Computed values

compound	system	functional	remark	result
β-Si3N4(0001) with 6.0 NH2 and 6.0 NH per nm²	N atom (in CH5AlN; bonded to 2 H and Al; accepting 3 H bonds from N) of the adsorbed product of the step N-AlMe2* + NH3 → N-AlMe(NH2)* + CH4 (earlier: AlMe3 monomer binds at N-H and loses Me as CH4), coverage 0.67 per nm²	r²SCAN ΔSCF on r²SCAN+rVV10 geometries	its lab check passed, but had no case like this; the product may have lower forms	N 1s XPS binding energy referred to the vacuum level of the surface before adsorption and calibrated to a single measured peak 401.73 eV; XPS chemical shift of N 1s from the substrate component 1.31 eV; initial-state component of the N 1s binding energy shift with respect to the substrate line 0.31 eV; final-state term of ΔE_B(N 1s) relative to the substrate peak 1.00 eV
α-cristobalite SiO2(101) with 4.9 Q³ silanols/nm²	N atom (in C6H16HfN2; bonded to 2 C and Hf; one of 2 alike) of the adsorbed product of the step O-Hf(NEtMe)3* + H → O-Hf(NEtMe)2* + HNEtMe (earlier: Hf(NEtMe)4 binds at O-H and loses NEtMe as HNEtMe), at a coverage of 0.61/nm²	PBEsol ΔSCF on r²SCAN+rVV10 geometries	its lab check passed, but had no case like this; the product may have lower forms	N 1s XPS binding energy referred to the vacuum level of the surface before adsorption and calibrated to a single measured peak 403.10 eV
O(2×2)/Ru(0001) surface with hcp-site O at 1/4 ML coverage	N atom (bonded to 3 Si) of intact adsorbed trisilylamine, at a coverage of 0.99/nm²	r²SCAN ΔSCF on r²SCAN+rVV10 geometries	its lab check passed, but had no case like this; at best metastable, as a reacted form is lower	N 1s binding energy (referenced to the Fermi level, calibrated to one measured line) 397.94 eV